DFT results

- Ag4LiI5 (space group R-3m, No. 166): HISS+SOC calculated smallest direct gap 2.531 eV
- CdHgZn5Te7 (space group R3m): PBEsol energy of formation -0.34 eV per atom
- Na2Li2SSe (space group P4mm, No. 99): PBEsol shear modulus (Hill average) 22.82 GPa, Young's modulus (Hill average) 56.09 GPa, elastic constant C11 72.95 GPa, elastic constant C12 7.22 GPa, elastic constant C13 22.21 GPa
- La3Ga2 (space group I4/mmm, No. 139), under biaxial strain of -3% in the (001) plane: PBEsol (remark: without LO-TO splitting) top optical phonon 141 cm⁻¹
- Nb2Ta (space group C2/m, No. 12), uniaxial strain ∥ [100]: +1.5%, transverse dimensions constant: PBEsol (remark: doubtful: it relaxed to a cell whose proportions differ from the given one's by over 8%; without LO-TO splitting) top optical phonon 192 cm⁻¹
- NaZn2GaO4 (space group I-42m), -1% biaxial strain in the (110) plane: PBEsol+U volume 11.5 Å³ per atom
- AuInSTe (space group I212121, No. 24): MACE-MPA-0+D3(BJ) (machine-learned potential) (remark: without LO-TO splitting) top optical phonon 279 cm⁻¹
- Ta2Nb2Au (space group C2/m): HSE06 volume 17.8 Å³ per atom
- Cs2AuSb (space group Cmcm, No. 63): LDA volume 37.7 Å³ per atom
- ZnIn4Sb4S (space group R3m, No. 160): rev-vdW-DF2 energy of formation -0.15 eV per atom
- ScLa2Al2 (space group Cmmm, No. 65): PBEsol density of states within about 0.2 eV of the Fermi level 1.248 states/eV per atom, shear modulus (Hill average) 27.66 GPa, Young's modulus (Hill average) 69.03 GPa, Drude plasma energy (mean over directions) 3.149 eV, resistivity times mean free path, ρλ (mean over directions) 16.27 10⁻¹⁶ Ω m², Poisson's ratio (Hill average) 0.248
- Ga2Al2AsSb3 (space group R3m, No. 160): PBEsol bulk modulus 55 GPa